We ran AMSET without the carriers' screening of phonons (r2SCAN's bands fitted to HSE06's, with spin-orbit coupling) on LiGa<sub>6</sub>Si (lithium gallium silicide) in R-3m, #166 (temperature: 900, bands: hse06, carriers: holes, doping: 19) and found that its Fröhlich scattering fraction for holes in the impurity-free crystal at 900 K is 79 %, its Fröhlich scattering rate for holes in the pristine material at 900 K is 33.8 per ps, its AMSET electrical conductivity at 900 K for a hole concentration of 10¹⁹ cm⁻³ is 127 S/cm and its p-type Seebeck coefficient S (10¹⁹ cm⁻³, 900 K, AMSET) is 361 μV/K.
We ran AMSET without the carriers' screening of phonons (r2SCAN's bands fitted to HSE06's, with spin-orbit coupling) on intermetallic ZrAuIn in F-43m, #216 (temperature: 900, bands: hse06, carriers: holes, doping: 19) and found that its Fröhlich scattering fraction for holes in the impurity-free crystal at 900 K is 79 % and its Fröhlich scattering rate for holes in the pristine material at 900 K is 35.7 per ps.
We ran AMSET without the carriers' screening of phonons (r2SCAN's bands fitted to HSE06's, with spin-orbit coupling) on BeCu<sub>2</sub>GeS<sub>4</sub> in I-42m, #121 and found that its Fröhlich scattering fraction for holes in the impurity-free crystal at 900 K is 96 %, its best-to-worst-axis S²σ ratio at 900 K from AMSET, at the hole concentration that maximises the best-axis S²σ is 1.6, its p-type PF_max (AMSET, best axis, 900 K) is 25.9 μW/(cm K²), its AMSET electrical conductivity at 900 K for a hole concentration of 10¹⁹ cm⁻³ is 20 S/cm and its AMSET-calculated mobility at 900 K for a hole concentration of 10¹⁹ cm⁻³ is 13 cm² V⁻¹ s⁻¹.
When KMgSb (potassium magnesium antimonide) in P4/nmm, #129 is calculated with AMSET without the carriers' screening of phonons (r2SCAN's bands fitted to HSE06's, with spin-orbit coupling), the Fröhlich scattering fraction for holes in the impurity-free crystal at 900 K is 95 %, the best-to-worst-axis S²σ ratio at 900 K from AMSET, at the hole concentration that maximises the best-axis S²σ is 13.4, the p-type PF_max (AMSET, best axis, 900 K) is 9.4 μW/(cm K²), the AMSET electrical conductivity at 900 K for a hole concentration of 10¹⁹ cm⁻³ is 8 S/cm and the AMSET-calculated mobility at 900 K for a hole concentration of 10¹⁹ cm⁻³ is 5 cm² V⁻¹ s⁻¹.